Simulation summary

transition-state theory on rev-vdW-DF2//r²SCAN+rVV10 predicts that HfI4 adsorbed on a full inhibitor layer of butanal (bound by butanal → C4H7O* + ½ H2; 3.8 per nm²), less one molecule per cell, on bare Ru(0001) (1.57 nm² cell, gas at 10 Pa) (remark: not checked against measurements; with estimated vibrations) has a log10 of the equilibrium fractional coverage by the intact molecule at 250 °C, ignoring reactions of 0.0. r²SCAN predicts that gold at the zinc position in ZnInGaO4 (indium gallium zinc oxide) [R3m] (ordered approximant, net defect charge +1 e) has a distance of the gold atom from its nominal lattice position of 0.42 Å. PBEsol gives the band of the C-C stretch of CH3 bonded to C (one mode per cell) at the reacting site after the step Hf(NEtMe)4 → Hf(NEtMe)3* + NEtMe* on bare p(2x2) Si(100) slab with buckled Si–Si dimers (slab model with a cell area of 1.2 nm²) (remark: not checked against measurements; the product may have lower forms) an infrared intensity I_⊥ (per cell, field perpendicular to the surface plane) of 0.1 km/mol. PBE0-D3(BJ)//ωB97X-D3(BJ) predicts that gaseous ReOCl (name: chlorooxorhenium) (remark: the singlet is spin-contaminated, so the true gap is probably about twice this) has an E(singlet) − E(triplet) of 0.36 eV.